Simulation summary

compound; symmetry; case; method; remark; result
reaction Si(SiH3)(OH)2-SiH3 + H2O (Si-Si cleavage, aqueous, Si cluster model); -; no additional explicit H2O molecules, 1 mol/L etchant, direct route without an adduct; ωB97M-V/SMD//B3LYP-D4; "this method missed its lab check; the change with temperature is unreliable"; "Gibbs energy barrier at 80 °C (largest rise from the reactants or any minimum reached first) 140.1 kJ/mol; log10 of the Eyring rate per bond in s⁻¹ (80 °C, in pure water) -7.9; Gibbs energy barrier at 160 °C (largest rise from the reactants or any minimum reached first) 147.7 kJ/mol; log10 of the Eyring rate per bond in s⁻¹ (160 °C, in pure water) -4.9"
β-Ga2O3; -; pair made of a Ti-on-Ga substitution and a Zn-on-Ga substitution (Ti(Ga)–Zn(Ga)), charge +1, spin 1/2, on the Ga site with 4 O at a mean 1.84 Å and the Ga site with 6 O at a mean 2.00 Å, about C1 symmetry, nucleus: Ti with 6 O at 1.81 to 2.14 Å, part of the defect, 4.65 Å from the atom with the most spin; HSE06; transition-metal guests' couplings missed their lab check; "isotropic ⁴⁷Ti hyperfine coupling a -0.06 MHz; axial ⁴⁷Ti hyperfine coupling b (A∥ = a + 2b) -0.04 MHz"
Si–O bond cleavage by H2O in the aluminum silicate cluster Si(OH)3-OAl(OH)2(H2O) in aqueous solution; -; associative pathway in pure water, 3 extra explicit H2O; ωB97M-V/C-PCM//B3LYP-D4; "this method missed its lab check; includes the metal's uptake of water; the metal may hold too few waters; forms with a further bridge, which can be much lower, were left out"; Gibbs energy of the second transition state relative to the separated reactants (H transfer, 25 °C) 56.2 kJ/mol
Si-I; -; pair made of a substitutional Bi atom and a substitutional S atom (Bi(Si)–S(Si)), total magnetic moment 0 μB for q = +1 and 1 μB for q = 0; r2SCAN; "it has rearranged away from the named sites; depends on the cell's size"; "mass-weighted displacement ΔQ between the charge states (+1/0) 0.55 amu^½ Å; largest displacement of an atom between the charge states (+1/0) 0.06 Å"
the reaction SiH3Cl* → SiH3* + Cl* on Si-terminated NbSi2(10-12) precovered with 13.7 Si per nm²; -; 1.53 nm² cell; rev-vdW-DF2; "this method missed its lab check on clean surfaces' barriers; the layer has a lower arrangement that the search missed"; "activation barrier from the adsorbed reactant 0.62 eV; energy of the transition state relative to the gas-phase reactant 0.23 eV"
β-Si3N4(0001) substrate with reactive-site densities of 6.0 NH2/nm² and 6.0 NH/nm²; -; reaction Co(CO)3(NO) → Co(CO)2(NO)* + CO (neutral ligand's displacement), 1.50 nm² surface cell; r2SCAN+rVV10; -; "zero-point correction to the activation barrier (from the adsorbed state) -0.04 eV; zero-point correction to the transition-state energy (relative to the separated reactants) -0.03 eV; zero-point correction to the adsorption energy before reaction 0.01 eV; zero-point correction to the reaction energy (from the separated reactants to the separated products) -0.03 eV"
monoclinic ZrO2; -; Ni-on-Zr substitution (Ni(Zr)), charge +2, spin 1, about C1 symmetry, nucleus: O with 1 Ni at 2.00 Å and 3 Zr at 2.19 to 2.66 Å, 2.93 Å from the atom with the most spin; DD-PBE0 on HSE06 geometries; a lower, rearranged state exists; "isotropic ¹⁷O hyperfine coupling a -6.88 MHz; axial ¹⁷O hyperfine coupling b (A∥ = a + 2b) -6.61 MHz; quadrupole coupling eQVzz/h of ¹⁷O -5.48 MHz; net spin on the atom (in its Voronoi cell) 0.088 electrons"
a free-standing (111) film of 6 cation layers cut from cubic (fluorite, Fm-3m) CeO2; -; 1×2 cell, bare, doped with 1 Zr for Ce per 102 Å² cell, dopants in the second cation layer; r2SCAN on r2SCAN+rVV10 geometries; the same calculation in r2SCAN+rVV10 missed its lab check; segregation energy from the film's middle (negative if favorable) -0.036 eV per Zr
reaction Rh(EtCp)(chd)* → Rh(cyclo[CH2CHCHCHCHCH])(EtCp)* + H* on Rh(111) precovered with 7.6 O per nm²; -; 1.57 nm² cell, chd: 1,3-cyclohexadiene; harmonic transition-state theory on rev-vdW-DF2; "this method missed its lab check on clean surfaces' barriers; the layer has a lower arrangement that the search missed; counts from the reactant's rearranged layer; the top may be too high, as its layer is in a higher form than the reactant's; the search may have missed a lower arrangement of the layer; any barrier to entering the layer is left out; may be too fast, as any rise to the separated fragments isn't counted"; log10 of the reaction probability per collision from the gas (300 °C, if the layer doesn't block it) 0.0
surface AlH(CH3)2 splitting into AlH(CH3) and CH3, all adsorbed, on Al/Ir-terminated IrAl(110) precovered with 7.8 Cl per nm²; -; surface cell area 1.02 nm²; rev-vdW-DF2; "this method puts whole depositions too far uphill; an adsorbed state may be short-lived; it may split as it lands; the layer rearranges into a higher form than its reference, and a lower one may exist"; reaction energy (each species adsorbed separately) -0.39 eV
a free-standing (001) film of 6 cation layers cut from α-PbO2-type (Pbcn) TiO2; -; indexed on a 4.5 × 5.5 × 4.9 Å cell, 2×1 cell, with 5 H2O taken up on each face per 50 Å² cell; one-shot HSE06 on r2SCAN+rVV10 orbitals and geometries; the same calculation in r2SCAN+rVV10 missed its lab check; "surface energy (mean of both faces, relative to the crystal and free H2O at 0 K) -0.32 J/m2; energy change from the bare film (per H2O taken up, negative if favorable) -0.922 eV"
freestanding anatase-phase (I41/amd) TiO2 nanosheet with (101) faces and 6 cation layers; -; bare 2×1 supercell of 39 Å² with 1 Be substituting for Ti and 1 O vacancy, dopants in cation layer 2 from the surface; r2SCAN+rVV10; not checked against measurements; "solution energy (taking up wurtzite BeO and giving off rutile TiO2) 2.201 eV per Be; change on doping in the vacuum-level step (face near the dopants minus far face) 0.59 eV"
the aqueous cleavage of the Si-N bond of Si(NH2)3-NH2 (a cluster model of silicon nitride) by F⁻; -; no further explicit waters, etchant at 1 mol/L, associative path; DLPNO-CCSD(T)/CBS//B3LYP-D4 plus ωB97M-V/SMD solvation; "this method missed its lab check; with so few waters the barrier may be far off; ωB97M-V's Si-N barriers are far below those from measured etch rates"; "Gibbs energy barrier at 25 °C (largest rise from the reactants or any minimum reached first) 95.9 kJ/mol; log10 of the Eyring rate per bond in s⁻¹ (25 °C, 1 mol/L of etchant) -4.0"
orthorhombic Sb2Se3; Pnma; Ni at an interstitial site (Ni(i)); HSE06; "a lower state may be missing; this method missed its lab check on levels"; "zero phonon line (hole capture at charge 0) 1.26 eV; relaxation energy (hole capture at charge 0) 0.37 eV; mean phonon energy (hole capture at charge 0) 18 meV; lower bound on the Huang Rhys factor (hole capture at charge 0) 20.0; classical barrier to nonradiative capture (hole capture at charge 0) 0.54 eV; emission peak if radiative (hole capture at charge 0) 0.89 eV"
I_Ru defect 2.3 Å below the Ru(10-11) surface; -; -; RPBE on rescaled rev-vdW-DF2 geometries; the same calculation in rev-vdW-DF2 missed its lab check on pure metals; "substitution energy (I taken from gaseous HI minus ½ H2, Ru returned to solid Ru) 4.36 eV; segregation energy (from the like site 4.4 Å deep, negative if this site is favored) 0.26 eV"
rupture of the Si–N linkage upon H2F3⁻ attack on Si(NH2)(OH)2–NHSiH3 (a molecular model of silicon nitride) in aqueous media; -; associative attack at 1 molar etchant, with 3 more water molecules included explicitly; r2SCAN-D4/SMD//B3LYP-D4; "this method missed its lab check; the change with temperature is unreliable; probably overstates the barrier, as another protonated group would leave first; ωB97M-V's Si-N barriers are far below those from measured etch rates"; log10 of the Eyring rate per bond in s⁻¹ (80 °C, 1 mol/L of etchant) 8.5
amorphous SiO2 with 4.1 OH/nm²; -; "band of the Si-O stretch of OH bonded to Si (the lower in wavenumber of 2 such; one mode per cell) at the reacting site before the step O-H* + O-SiH3* → (O)2SiH2* + H2 (earlier: SiH3(NiPr2) binds at O-H and loses NiPr2 as HNiPr2), cell area 1.5 nm²"; PBEsol; "such values missed their lab check in r2SCAN+rVV10; one small patch, and a learned potential made the glass"; harmonic wavenumber 908 cm-1
Al,P-codoped polar orthorhombic HfO2 (Pca2₁) with 3.12% Al and 3.12% P on the cation sites; -; 0 GPa, Hf30AlPO64 quasirandom supercell, single configuration; r2SCAN+rVV10; a more distorted form of the stress-free polar phase is lower; "density 10.089 g/cm³; effective polar phonon frequency 301 cm-1"
Ge vacancy near the Al2O3/Ge(001) interface; -; 0.6 Å into the Ge from interface 1, the upper (001) face of Ge against Al2O3, at a site bonded to 2 Ge + 2 O, Fermi level at the VBM of Ge, against Ge; r2SCAN; "one site in one model; includes a wider rearrangement of the stack; its rebonding leaves an atom further out short of a bond; not converged with the cell's size; not checked against measurements"; formation energy (charge 0) 1.85 eV
ordered Hf0.5Zr0.5O2; Pc; pair made of a C-on-O substitution and a Ta-on-Hf substitution (C(O)–Ta(Hf)), polar orthorhombic phase, Hf and Zr in alternate (001) planes, charge -1, on the O site with 2 Hf at 2.12 to 2.24 Å and 2 Zr at 2.15 to 2.26 Å, atom: Hf with 6 O at 2.12 to 2.27 Å and 1 C at 2.22 Å, 2.2 Å from the defect; r2SCAN; -; "Bader charge of Hf (ground state) 2.57 e; change in the Bader charge of Hf (from the perfect crystal) -0.09 e"
4H-SiC (P63mc) with Tl on 2.78% of the Si sites (1.3×10²¹ cm⁻³); -; periodic array of neutral dopants, site beside 4 C (hexagonal), at the undoped r2SCAN lattice, site symmetry 3m, no spin-orbit coupling; LAK on r2SCAN geometries; "not checked against measurements; another form is close in energy, and other methods may prefer it"; "shift on doping of the lowest level into which the conduction band edge splits (minority spin) 0.052 eV; spectral weight of the lowest level into which the conduction band edge splits (minority spin) 75 %; shift on doping of the second-lowest level into which the conduction band edge splits (minority spin) 0.295 eV; spectral weight of the second-lowest level into which the conduction band edge splits (minority spin) 21 %"
monoclinic HfO2; -; pair made of a Sc-on-Hf substitution and a Ta-on-Hf substitution (Sc(Hf)–Ta(Hf)), charge -1, spin 1/2, about C1 symmetry, nucleus: O with 1 Ta at 2.02 Å and 2 Hf at 2.07 to 2.12 Å, 2.02 Å from the atom with the most spin; HSE06; -; "principal ¹⁷O hyperfine value (smallest in size) -2.65 MHz; principal ¹⁷O hyperfine value (middle in size) 6.31 MHz; principal ¹⁷O hyperfine value (largest in size) 8.37 MHz; core-polarization part of the isotropic ¹⁷O hyperfine coupling 0.70 MHz"
amorphous In-Ga-Zn oxide (In:Ga:Zn = 2:1:1); -; "Ga atom (bonded to 4 O; 3.22 Å from the defect) at an O vacancy with one H 2.1 Å away (charge -1; as H on metal; the missing O was bonded to 2 In and 1 Ga; the metals nearest to the vacant site are Ga at 1.5 Å, In at 1.7 Å, In at 2.3 Å, Ga at 3.8 Å and In at 3.9 Å)"; HSE06 on r2SCAN geometries; "such values missed their lab check; a learned potential made the glass; metals trap two of the electrons, and in HSE06 such forms are almost never as stable as charge +1"; quadrupole coupling C_Q of ⁷¹Ga 17.6 MHz
monoclinic HfO2(010) between Mo(110) electrodes with 5.6 more O per nm²; -; "interstitial H (1.6 Å into the monoclinic HfO2(010) from the electrode's outer plane; nearest its centre are H at 0.0 Å, Mo at 1.8 Å and Hf at 2.0 Å) in a stack"; PBEsol on r2SCAN geometries; "atoms' shifts narrowly missed their lab check; one small model of the interface"; "initial-state Mo 3d binding-energy shift caused by the defect (one atom 3.5 Å from the defect's centre, the lower in value of 2 sorts there) -0.02 eV; initial-state Mo 3d binding-energy shift caused by the defect (one atom 3.5 Å from the defect's centre, the higher in value of 2 sorts there) 0.04 eV; initial-state O 1s binding-energy shift caused by the defect (one atom 3.6 Å from the defect's centre) -0.07 eV"
reaction Ni(acac)2* → Ni(CH3C(O)CHC(CH2)O)(acac)* + H* on Ni/Si-terminated NiSi(111) precovered with 3.9 CH3 per nm²; -; 1.54 nm² cell, acac: acetylacetonate; harmonic transition-state theory on RPBE//rev-vdW-DF2; "any barrier to entering the layer is left out; may be too fast, as any rise to the separated fragments isn't counted"; log10 of the reaction probability per collision from the gas (300 °C, if the layer doesn't block it) -30.4
amorphous Ga-Zn oxide (Ga:Zn = 2:1); -; "Ga atom (bonded to 4 O; 3.57 Å from the defect) at interstitial H (charge -1; as H on metal; nearest metals Ga at 1.6 Å, Ga at 3.3 Å, Ga at 3.4 Å, Ga at 3.5 Å and Ga at 3.5 Å)"; r2SCAN; "such values missed their lab check; a learned potential made the glass; usually not the lowest form at this charge; the sign means little, as η is near 1"; "quadrupole coupling C_Q of ⁷¹Ga 14.7 MHz; field-gradient asymmetry η 0.92"
[Ti(H3SiO4)(H2O)5]²⁺ dissolved in water; -; "octahedral, doublet, ligand bound by 1 O, protonated at O ×3; ligand, in any protonation state: silicate"; ωB97M-V/SMD//B3LYP-D4 with no outer waters; -; "intrinsic atomic orbital charge on Ti 1.44 e; intrinsic atomic orbital charge on the H3SiO4 ligand -0.39 e; mean intrinsic atomic orbital charge per water ligand 0.19 e; intrinsic atomic orbital charge on the most positive H 0.446 e; spin population on Ti 1.00"
hydroxylated (0001) slab of wurtzite ZnO (bridging OH: 5.6 nm⁻²); -; "surface Zn atom (bonded to 3 O, and to O of the adsorbate; 1.4 Å below the adsorbate-free surface's top heavy atom; one of 2 alike) beside intact adsorbed Mo(CO)6, adsorption density 0.92 nm⁻²"; r2SCAN on r2SCAN+rVV10 geometries; "the slab has an unscreened polarization field; a bond of the surface opens"; "Bader charge of Zn (ground state) 1.29 e; Bader charge of Zn (with the core hole, counting its charge) 1.87 e; range of the initial-state Zn 2p3/2 shifts over the like atoms (highest less lowest) 0.30 eV"
amorphous In-Ga-Zn oxide (In:Ga:Zn = 3:1:1); -; "O atom (bonded to 2 In and 1 Ga; 2.99 Å from the defect) at an O vacancy holding one H (charge -1; as H on metal; the missing O was bonded to 3 In and 1 Zn; nearest metals In at 2.0 Å, Zn at 2.2 Å, In at 2.3 Å, In at 2.3 Å and Ga at 3.0 Å)"; r2SCAN; "such values missed their lab check; a learned potential made the glass; it may ionize in a larger cell; metals trap two of the electrons, and in HSE06 such forms are almost never as stable as charge +1; includes a lasting rearrangement of the glass"; "quadrupole coupling C_Q of ¹⁷O 5.40 MHz; field-gradient asymmetry η 0.82"
amorphous indium gallium zinc oxide with an atomic ratio of In:Ga:Zn = 3:2:1; -; "Ga atom (bonded to 4 O; 3.96 Å from the defect) at interstitial H (charge -1; as H on metal; nearest metals Zn at 1.6 Å, In at 1.9 Å, In at 2.8 Å, Ga at 3.1 Å and In at 3.4 Å)"; HSE06 on r2SCAN geometries; "such values missed their lab check; a learned potential made the glass; usually not the lowest form at this charge; includes a lasting rearrangement of the glass"; quadrupole coupling C_Q of ⁷¹Ga 17.3 MHz
amorphous indium gallium zinc oxide with an atomic ratio of In:Ga:Zn = 5:1:3; -; "O atom (bonded to 4 In; 3.46 Å from the defect) at an O vacancy holding one H (charge -1; as H on metal; the missing O was bonded to 2 In, 1 Ga and 1 Zn; nearest metals Ga at 1.8 Å, In at 2.1 Å, In at 2.2 Å, Zn at 2.2 Å and In at 3.5 Å)"; LAK on r2SCAN geometries; "such values missed their lab check; a learned potential made the glass; it may ionize in a larger cell; metals trap two of the electrons, and in HSE06 such forms are almost never as stable as charge +1"; quadrupole coupling C_Q of ¹⁷O -2.08 MHz
an SnS-type monolayer of PbSnSeTe (Sn and Se above, Pb and Te below); -; in a form with no polar shift, on the polar form's lattice; LDA; not checked against measurements; energy relative to the polar form 36.91 meV per 4-atom cell